Calculated properties

## Bi3RuO7 (space group P-1), gap: HSE06, wavelength: 193, thickness: 500
DFT-r2SCAN results
calculated Kane energy at the minimum direct band gap: 0.06 eV

## LiVS2 (space group C2/m)
r²SCAN+rVV10 results
calculated Kane energy at the minimum direct band gap: 0.21 eV

## Zn3SnGeTe5 (space group R3m)
DFT-r2SCAN results
calculated Kane energy at the minimum direct band gap: 0.46 eV

## Ba16GeO17 (space group P1)
r²SCAN+rVV10 results
calculated Kane energy at the minimum direct band gap: 0.01 eV

## Sr2AuO3 (space group C2/m)
DFT-r2SCAN results
calculated Kane energy at the minimum direct band gap: 2.83 eV

## WMo2O6 (space group Pbcn)
r²SCAN+U results
calculated Kane energy at the minimum direct band gap: 0.06 eV
calculated offset of the absorption edge above E_g: 0.14 eV
birefringence Δn at 589 nm: 0.115
real refractive index (589 nm): 3.31

## Li2C2O4 (space group P2_1/c), gap: HSE06, wavelength: 589, thickness: 500
DFT-r2SCAN results
calculated Kane energy at the minimum direct band gap: 0.19 eV

## YSb3Te7Se2 (space group C2221)
DFT-r2SCAN results
calculated Kane energy at the minimum direct band gap: 0.12 eV